First-principles data

RPBE ΔSCF on r2SCAN+rVV10 geometries run on gaseous triisopropoxooxovanadium (VO(OiPr)3), O atom (bonded to V), isolated gas-phase molecule (remark: its lab check passed, but lacked some of these elements) finished: O 1s binding energy (referenced to the vacuum level, calibrated to one measured line) = 536.29 eV, oxygen 1s core-electron binding energy shift (ΔCEBE) from O bonded to 2 H in gaseous H2O = -3.61 eV
r2SCAN+rVV10 run on AsH3 adsorbed on AlN(0001) with NH2 on 3/4 of the top Al atoms and NH3 on the remaining 1/4, associative (non-dissociative) adsorption at 1.00 nm⁻² (remark: the slab has an unscreened polarization field) finished: E_def,surf = 0.00 eV, adsorbate deformation energy = 0.00 eV, adsorbate-surface interaction energy E_int at the adsorbed geometry = -0.23 eV, Ec^nl contribution to E_ads = -0.13 eV, ΔZPE of adsorption = 0.03 eV, highest harmonic wavenumber of the adsorbate = 2203 cm^-1